First-principles data

Within LDA, FeRh3Al2 (P4/mmm) (-0.8% biaxial strain in the (001) plane) is found to have a density of states N(E) averaged over approximately EF ± 0.2 eV of 0.489 states/eV per atom, a degree of spin polarisation around EF of -60.96 %, a largest atomic spin magnetic moment of 2.943 Bohr magnetons, an E_MAE (easy axis > 0) of 0.007 meV/atom, a MCA energy density (+ easy axis, − easy plane) of 0.090 MJ/m³ and an orbital part of the moment on the most strongly magnetic element of 0.070 Bohr magnetons.

Within SevenNet-l3i5 (machine-learned potential), Cu2LaO4 (I4_1/a, No. 88) is found to have an atomic volume of 12.3 Å3/atom.

Within GFN1-xTB (tight binding), InB3P4 (P-4m2) is found to have a lowest zone-center optical phonon frequency (negative if imaginary) of -82.43 cm-1.

Gd2S2Te (P-3m1, No. 164) was studied in SOGGA, where its harmonic average of the effective mass of holes over crystal directions equals 0.342 m_0 and its largest atomic spin magnetic moment equals 6.775 Bohr magnetons.

Within HSE06, In5Br4I (C2/m) is found to have a calculated lowest direct band-gap energy E_dir of 1.795 eV.

Pt3TiTeSe7 (Cm) was studied in HSE06+D3(BJ) (remark: doubtful: it includes the strain energy of another functional's geometry), where its enthalpy of formation equals -0.58 eV atom⁻¹.

Within HSE06, ordered PtCdSe0.5Te1.5 (I4/mmm, No. 139) (remark: doubtful: it includes the strain energy of another functional's geometry) is found to have an enthalpy of formation of -0.17 eV atom⁻¹.

Within rVV10, C7H4I2O (P2_1, No. 4) is found to have a calculated VBM–CBM gap of 1.66 eV.

Ge4SiC (P3m1, No. 156) (P = 5 GPa) was studied in HSE06, where its calculated VBM–CBM gap equals 0.00 eV.

Within HSE06, ordered Cs2.5Li0.5Sb0.5As0.5 (R3m, No. 160) is found to have an enthalpy of formation of -0.42 eV atom⁻¹.

Within TM, Ti5N4 (I4/m, No. 87) is found to have a calculated VBM–CBM gap of 0.00 eV.

RhSc2Mg (P4/mmm, No. 123) was studied in PBEsol, where its density of states N(E) averaged over approximately EF ± 0.2 eV equals 0.811 states/eV per atom.

Ir6HfGe6 (P6/mmm, No. 191) was studied in PBEsol, where its lowest zone-center optical phonon frequency (negative if imaginary) equals -115.2 cm-1.

Within PET-OMAD-S (machine-learned potential), LiGe2P3 (Imm2, No. 44) is found to have a lowest zone-center optical phonon frequency (negative if imaginary) of 95.83 cm-1.

VHf4C2N3 (I4mm, No. 107) was studied in AM05, where its density of states N(E) averaged over approximately EF ± 0.2 eV equals 0.403 states/eV per atom.

Within HSE06+D3(BJ), Mo2SSe3 (Pmm2) is found to have a calculated lowest direct band-gap energy E_dir of 1.361 eV.